DFT results

GGA-PBEsol predicts that ordered Ag4Al1.5Ga1.5 (space group Pm) (Pm chemical order, 29% hetero-pairs) has a calculated band gap Eg of 0.0 eV. vdW-DF2 predicts that Pt2Co3Ni2Al7 intermetallic (space group P2/m) (under +3% shear between [010] and [100]) (remark: doubtful) has a strain energy per atom of 3.235 meV atom⁻¹ and a σ_shear of 2.607 GPa. r²SCAN predicts that the lanthanum niobium oxide La3NbO7 (space group Cmcm) (+0.8% uniaxial strain parallel to [010]) has a strain energy per atom of 0.310 meV atom⁻¹ and a uniaxial stress (tension positive) of 1.101 GPa. PET-OMAD-S+D3(BJ) (machine-learned potential) predicts that SiBiSe3 (space group R-3) has a formation enthalpy of -0.4 eV atom⁻¹. HSE06 predicts that the hafnium tantalum germanide HfTa2Ge2 (space group P4/mbm) (+2% uniaxial strain parallel to [110]) has a calculated band gap Eg of 0.0 eV. r²SCAN predicts that Nb2MoAl12 intermetallic (space group Cm) (-1% uniaxial strain parallel to [010]) has a density of states N(E) averaged over approximately EF ± 0.4 eV of 0.423 states/eV per atom, a strain energy per atom of 1.098 meV atom⁻¹ and a uniaxial stress (tension positive) of -1.974 GPa. r²SCAN predicts that Hf2CrMn intermetallic (space group Fm-3m) (-2% uniaxial strain parallel to [111]) has a density of states N(E) averaged over approximately EF ± 0.2 eV of 0.592 states/eV per atom, an average electron speed at the Fermi level of 3.512 10⁵ m/s, an electron spin polarization in an energy window around EF of -72.68 %, a max. atomic spin moment ms of 2.835 μ_B, a strain energy per atom of 3.550 meV atom⁻¹ and a uniaxial stress (tension positive) of -3.429 GPa. GGA-PBEsol predicts that the barium thallium niobium oxide Ba2TlNbO6 (space group C2/m) has an effective mass of electrons of 0.33 m₀.